At the PBEsol+SOC level, La$_{3}$AlC (lanthanum aluminum carbide) in Pm-3m, no. 221 (+1.5% equibiaxial strain in (001)) shows a density of states within about 0.2 eV of the Fermi level of 0.780 states/eV per atom.
According to PBE+D3(BJ), TaTi3Te8 in P-3m1 has a density of 7.445 g/cm³, a mean distance to the nearest neighbour of 2.754 Å, a lattice constant a of 3.677 Å, a lattice constant c of 25.62 Å and a mean distance from the Te site to its 3 nearest neighbours of 2.754 Å.